| Formula | Space group | Functional | Remark | Mixing enthalpy with respect to P4/mbm NaTaO3 and P4/mbm NaNbO3 [meV/atom] |
|---|---|---|---|---|
| Na2TaNbO6 | P4/m | optB88-vdW | doubtful: it includes the strain energy of another functional's geometry | 0.169 |